Computed values

| compound | system | method | result |
|---|---|---|---|
| gaseous HfBr4⁻ | doublet, anion of: hafnium tetrabromide | ωB97X-D3(BJ) | ZPE correction 0.073 eV; lowest harmonic vibrational frequency 35 cm-1; harmonic wavenumber of the highest-frequency mode 235 cm-1 |
| gaseous SiCl2(NEt2) | name: dichloro(diethylamido)silicon | ωB97X-D3(BJ) | ZPE correction 3.932 eV |
| gaseous TaCl4(OEt)⁺ | doublet, cation of: tetrachloro(ethoxo)tantalum | ωB97X-D3(BJ) | ZPE correction 2.074 eV |
| gaseous NbF4(NCO)⁺ | doublet, cation of: tetrafluoro(isocyanato)niobium | ωB97X-D3(BJ) | ZPE correction 0.581 eV; lowest harmonic vibrational frequency 28 cm-1; harmonic wavenumber of the highest-frequency mode 1963 cm-1 |